We ran revPBE on double perovskite Ba2ZnMoO6 (remark: doubtful: it includes the strain energy of another functional's geometry) and found that its ΔH_f is -2.09 eV atom⁻¹.
When SnGeSi6 [No. 156] (m/n superlattice, m = 2, n = 2) is calculated with PBEsol, the electronic density of states near the Fermi level (within about 0.4 eV) is 0.116 states/eV per atom.
When In4P2SbAs [No. 115] (m/n superlattice, m = 2, n = 2) is calculated with WC (remark: doubtful: it includes the strain energy of another functional's geometry), the ΔH_f is -0.15 eV atom⁻¹.
We ran PBE+D3(BJ) on Mo2S2TeSe [No. 156] (m/n superlattice, m = 1, n = 1) and found that its V/N is 19.3 Å3/atom.
When a sheet of WSeTe (two layers, turned 180°, Te over a hollow) is calculated with HSE06@PBE (remark: doubtful), the electron affinity is 4.06 eV.
When Cu6GaSn [No. 164] (m/n superlattice, m = 2, n = 2) is calculated with SevenNet-0 (machine-learned potential), the V/N is 13.5 Å3/atom.
We ran PBE on FeNiSeTe [P-6m2] (2 + 2 superlattice) and found that its ΔH_f is -0.07 eV atom⁻¹.
We ran PET-OMat-S (machine-learned potential) on PtNiGe2 [Pmc21] and found that its ΔH_f is -0.38 eV atom⁻¹.
We ran PBE on an atomically thin sheet of tungsten ditelluride (WTe2) (bilayer, one layer rotated by 180°, Te directly above W) and found that its electron affinity is 3.56 eV.
When TiGaAl2Sb2As2 [No. 115] (m/n superlattice, m = 2, n = 2) is calculated with rVV10, the calculated bandgap is 0.00 eV.
When InAlAsBi [Pmm2] is calculated with BLYP, the calculated bandgap is 0.00 eV.
We ran PBEsol on InGaPAs [No. 115] (m/n superlattice, m = 2, n = 2) and found that its m_e* is 0.03 m₀.
We ran PBEsol on AlInGa4P6 [P3m1] (1 + 1 superlattice) and found that its ΔH_f is -0.38 eV atom⁻¹.
When an atomically thin sheet of GeSb2Se4 (bilayer, one layer rotated by 180°, Se over deeper-lying Se) is calculated with rev-vdW-DF2, the a-axis length is 3.998 angstrom, the mean NN distance is 2.787 angstrom, the thickness t measured between outermost atomic centres is 23.75 angstrom and the centre-to-centre interlayer spacing is 13.26 angstrom.
We ran r²SCAN+rVV10 on CoNiAgCuSn4 [No. 10] (m/n superlattice, m = 1, n = 1) (remark: doubtful: it includes the strain energy of another functional's geometry) and found that its ΔH_f is -0.01 eV atom⁻¹.
When Bi2ScFeO6 [No. 146] (m/n superlattice, m = 1, n = 1) is calculated with LDA, the ΔH_f is -1.96 eV atom⁻¹.
We ran GFN1-xTB (tight binding) on AlGaAs2 [No. 156] (m/n superlattice, m = 3, n = 3) and found that its Hill shear modulus is 29.71 GPa and its Young's modulus (Voigt–Reuss–Hill average) is 76.76 GPa.
When an atomically thin sheet of PbGeSe2Te (bilayer, 180° twist, Se on top of Se) is calculated with LDA, the calculated bandgap is 0.00 eV.
We ran PBE on tantalum diphosphide (TaP2) [No. 139] and found that its V/N is 14.4 Å3/atom.
We ran PBEsol on NbMoTiVSi4 [No. 25] (m/n superlattice, m = 1, n = 1) and found that its volumetric mass density is 5.770 g/cc, its mean NN distance is 2.556 angstrom, its a-axis length is 3.090 angstrom, its b is 7.856 angstrom, its lattice constant c is 4.742 angstrom and its average bond length from Nb to its 10 closest atoms is 2.715 angstrom.
We ran PET-OMat-S (machine-learned potential) on ZnCdSeTe [No. 156] (m/n superlattice, m = 2, n = 2) and found that its V/N is 29.8 Å3/atom.
When TiPtSi [No. 216] is calculated with LDA, the m_e* is 0.52 m₀.
When Zn4S2TeSe [P-4m2] (2 + 2 superlattice) is calculated with SevenNet-l3i5 (machine-learned potential), the ΔH_f is -0.67 eV atom⁻¹.
We ran PBE on CuGaSeS [P-4] (2 + 2 superlattice) and found that its m_e* is 0.06 m₀.